First-principles data

With HSEsol, we obtain for B$_{2}$NP (space group P3m1) an elastic constant C$_{13}$ of 63.22 GPa, an elastic constant C$_{33}$ of 710.9 GPa, an elastic constant C$_{44}$ of 185.1 GPa, a ν$_{H}$ of 0.159, an estimated Vickers hardness (empirical correlation) of 32.06 GPa and a longitudinal sound velocity v$_{l}$ (polycrystalline) of 12.73 km s⁻¹.
Calculations on BaSrCu2Ga2 (space group P-3m1) with r²SCAN (remark: doubtful) yield a c-axis Drude plasma frequency of 3.375 eV.
With PET-MAD-S 1.6+D3(BJ) (machine-learned potential), we obtain for Hf$_{4}$ZrS$_{6}$Se$_{4}$ (space group P3m1) a formation energy per atom of -1.76 eV per atom.
With LDA (VWN), we obtain for Re2MoS4Se2 (space group P-6m2) a D(E) averaged from about 0.2 eV below to about 0.2 eV above E$_{F}$ of 0.644 states/eV per atom and a largest local magnetic moment (spin contribution) of 0.000 Bohr magnetons.
Calculations on BeMgCd$_{2}$Te$_{2}$Se$_{2}$ (space group Cmm2) with GGA-PBEsol yield a cell volume per atom of 27.3 Å³ per atom.
With r²SCAN, we obtain for Mg$_{2}$Zn$_{4}$SeTe$_{5}$ (space group P3m1) (on the lattice of Cd2Zn4SeTe5) an average nearest-neighbor distance of 2.646 Å and a mean distance between the magnesium site and the 4 closest atoms of 2.763 Å.
Calculations on Mn$_{5}$Hg$_{3}$S$_{8}$ (space group P3m1) with PET-OMat-S (machine-learned potential) (remark: not the ground state) yield a bulk modulus K of 56 GPa.
Calculations on Fr$_{4}$Na$_{4}$TeSe$_{3}$ (space group I4mm) with r²SCAN yield a density ρ of 5.085 g cm⁻³, an average nearest-neighbor distance of 3.263 Å, a unit-cell edge length a of 7.243 Å, a unit-cell parameter c of 16.79 Å, an average distance from Te to its 4 nearest neighbors of 3.117 Å and an average distance from Se to its 4 nearest neighbors of 2.979 Å.
Calculations on Cs4Rb2OTe2 (space group C2/m) with r²SCAN (remark: doubtful) yield a hole conductivity effective mass (directional harmonic mean) of 4.032 mₑ.
With LDA, we obtain for La$_{2}$ZnO$_{4}$ (space group I4/mmm) (remark: doubtful: it includes the strain energy of another functional's geometry) a formation energy per atom of -3.09 eV per atom.
Calculations on MgCuAl$_{4}$ (space group C2/m) with EAM (force field) yield a cell volume per atom of 16.6 Å³ per atom.
Calculations on ZnFeSb (space group P4/nmm) with GGA-PBEsol (remark: doubtful: two programs disagree under PBEsol) yield a D(E) averaged from about 0.2 eV below to about 0.2 eV above E$_{F}$ of 0.742 states/eV per atom.
Calculations on CuHg2ScSe4 (space group I-4) with r²SCAN (remark: without LO-TO splitting) yield a maximum zone-center phonon frequency (no LO-TO splitting) of 275 1/cm.
Calculations on BaSbAs (space group Amm2) (at 3 GPa) with rMS-RPBEl yield a cell volume per atom of 30.7 Å³ per atom.
With HSE03, we obtain for GeSi$_{3}$ (space group P$\bar{4}$m2) (at 1.5 GPa) a computed E$_{gap}$ of 0.76 eV.
Calculations on ZrNi2Si2 (space group I4/mmm) with r²SCAN yield a ρλ along the c-axis of 7.128 10⁻¹⁶ Ω m².
With r²SCAN, we obtain for TaNb$_{5}$S$_{6}$ (space group P$\bar{3}$1m) (+2% biaxial strain in the (0001) plane) a computed E$_{gap}$ of 0.00 eV.
With HSE06, we obtain for MoC (space group Cmcm) (at 8 GPa) a D(E) averaged from about 0.2 eV below to about 0.2 eV above E$_{F}$ of 0.365 states/eV per atom and an average electron speed at the Fermi level of 7.472 10⁵ m/s.
Calculations on InAl$_{5}$Sb$_{6}$ (space group P3m1) with HSE06 yield a computed E$_{gap}$ of 1.20 eV.
Calculations on Al$_{6}$Si$_{5}$ (space group R$\bar{3}$c) (-0.8% biaxial strain in the (0001) plane) with GGA-PBEsol yield a frequency of the lowest Γ-point optical mode (negative values denote imaginary frequencies) of 57.70 1/cm.
Calculations on FeAsTe (space group P2$_{1}$/c) (-3% uniaxial strain along [010], other dimensions held) with WC yield a computed smallest direct gap of 0.836 eV.
With r²SCAN, we obtain for YRuPdSi$_{2}$ (space group I$\bar{4}$m2) a ρλ along the c-axis of 11.95 10⁻¹⁶ Ω m².
With r²SCAN, we obtain for Ca$_{3}$PN$_{3}$ (space group P4/mmm) a formation energy per atom of -0.85 eV per atom.
Calculations on Al$_{6}$PAs$_{5}$ (space group P$\bar{4}$m2) (at 4 GPa) with GGA-PBEsol yield a frequency of the lowest Γ-point optical mode (negative values denote imaginary frequencies) of 62.62 1/cm, a κ$_{l}$,avg (300 K) of 40.58 W/m-K, a 300 K lattice thermal conductivity (LTC) transverse to the c axis of 44.09 W/m-K, a lattice thermal conductivity in the c direction at 300 K of 33.56 W/m-K and an isotopically pure lattice thermal conductivity κ$_{pure}$ at 300 K, averaged over x, y and z of 40.58 W/m-K.